Calculated properties

Within SCAN, hexagonal H3O3Y(0001) (7.0-Å-thick slab) (remark: doubtful: it includes the strain energy of another functional's geometry) is found to have a γ_surf of 0.71 J/m^2.
Within PET-OMAD-S (machine-learned potential), Cd2HgSe2Te(11-20) [P3m1] (4.4-Å-thick slab) is found to have a γ_surf of 0.22 J/m^2.
RhSi2Y2(010) [C2/m] (8.3-Å-thick slab) was studied in DFT-HSE06 (remark: doubtful: it includes the strain energy of another functional's geometry), where its γ_surf equals 1.78 J/m^2.
Al3AuSi2Y3(10-10) [P-62m] (12.0-Å-thick slab) was studied in mBEEF (remark: doubtful: it includes the strain energy of another functional's geometry), where its γ_surf equals 1.00 J/m^2.
Within DFT-PBEsol, Br4HgTl2(001) [C2/m] (14.8-Å-thick slab) is found to have a γ_surf of 0.06 J/m^2.
GaO2Tl(010) [Ima2] (12.0-Å-thick slab) was studied in DFT-PBEsol, where its γ_surf equals 0.83 J/m^2.
The (010) surface of RuSbAs [P21/c] (16.1 Å film) was studied in r2SCAN+SOC (remark: doubtful: it includes the strain energy of another functional's geometry), where its γ_surf equals 1.26 J/m^2.
The (100) surface of BaScAu [P4/nmm] (7.2 Å film) was studied in BEEF-vdW (remark: doubtful: it includes the strain energy of another functional's geometry), where its γ_surf equals 0.71 J/m^2.
Within MS-PBEl, the (11-20) surface of CaMg2AsSb [P3m1] (9.0 Å film) (remark: doubtful: it includes the strain energy of another functional's geometry) is found to have a γ_surf of 0.66 J/m^2.
Mg2Nb2O7(010) [C2/m] (4.4-Å-thick slab) was studied in DFT-HSE06, where its γ_surf equals 0.76 J/m^2.
In3NiSn2Y3(10-10) [P-62m] (6.5-Å-thick slab) was studied in SevenNet-0 (machine-learned potential), where its γ_surf equals 0.77 J/m^2.
Fe2Ni(001) [Cmcm] (3.4-Å-thick slab) was studied in DFT-PBEsol, where its γ_surf equals 2.62 J/m^2.
silver indium selenide(11-20) [R-3m] (9.9-Å-thick slab) was studied in PET-OMat-S (machine-learned potential), where its γ_surf equals 0.44 J/m^2.
BiInN2Ti4(11-20) [P-6m2] (8.0-Å-thick slab) was studied in PET-OMAD-S (machine-learned potential), where its γ_surf equals 1.51 J/m^2.
BaNiPdZn(11-20) [R3m] (6.5-Å-thick slab) was studied in SevenNet-0 (machine-learned potential), where its γ_surf equals 0.74 J/m^2.
Within r2SCAN+SOC, AlBaCu2(11-20) [R-3m] (12.8-Å-thick slab) (remark: doubtful: it includes the strain energy of another functional's geometry) is found to have a γ_surf of 0.92 J/m^2.
The (100) surface of VHfTaO6 [P42nm] (4.7 Å film) was studied in CHGNet 0.3.0 (machine-learned potential), where its γ_surf equals 0.88 J/m^2.
AcHO(110) [F-43m] (8.3-Å-thick slab) was studied in DFT-r2SCAN, where its γ_surf equals 0.75 J/m^2.
GeHgSe(11-20) [P3m1] (9.8-Å-thick slab) was studied in MS0 (remark: doubtful: it includes the strain energy of another functional's geometry), where its γ_surf equals 0.15 J/m^2.
Within r2SCAN+SOC, the (100) surface of In4GaN5 [Imm2] (5.2 Å film) is found to have a γ_surf of 1.60 J/m^2.
Br5PRb2(100) [I4mm] (7.7-Å-thick slab) was studied in PET-OMat-S (machine-learned potential), where its γ_surf equals 0.05 J/m^2.
RbSb2(110) [C2/m] (8.0-Å-thick slab) was studied in mBEEF (remark: doubtful: it includes the strain energy of another functional's geometry), where its γ_surf equals 0.33 J/m^2.
Within DFT-HSE06, Au3Yb(100) [Pmmn] (9.9-Å-thick slab) (remark: doubtful: it includes the strain energy of another functional's geometry) is found to have a γ_surf of 0.68 J/m^2.
S3SbY(010) [P21/m] (6.1-Å-thick slab) was studied in DFT-r2SCAN, where its γ_surf equals 0.61 J/m^2.